First-principles data

We ran harmonic transition-state theory on RPBE//rev-vdW-DF2 on Rh(acac)3(ads) → Rh(CH3C(O)CHC(CH2)O)(acac)2(ads) + H(ads) on B-precovered Rh(211) (11.2 B/nm²) (1.78 nm² cell, acac: acetylacetonate) (remark: the surface itself rearranges; may be too fast, as any rise to the separated fragments isn't counted; the reactant is unbound in this method, so this means little) and found that its log10 of the forward rate constant in s⁻¹ (200 °C) is 3.9, its log10 of the forward rate constant in s⁻¹ (300 °C) is 5.4 and its log10 of the forward rate constant in s⁻¹ (400 °C) is 6.4. We ran harmonic transition-state theory on r2SCAN+rVV10//rev-vdW-DF2 on the reaction Ru(EtCp)(dmpd)* → Ru(CH3C(CH2)CHC(CH2)CH2)(EtCp)* + H* on Ru(10-15) precovered with 5.9 O per nm² (1.69 nm² cell, dmpd: 2,4-dimethylpentadienyl) (remark: the same calculation in rev-vdW-DF2 missed its lab check on clean surfaces' barriers; the layer rearranges into a higher form than its reference, and a lower one may exist; the search may have missed a lower arrangement of the layer; may be too fast, as any rise to the separated fragments isn't counted) and found that its log10 of the forward rate constant in s⁻¹ (200 °C) is 2.5, its log10 of the forward rate constant in s⁻¹ (300 °C) is 4.2 and its log10 of the forward rate constant in s⁻¹ (400 °C) is 5.5.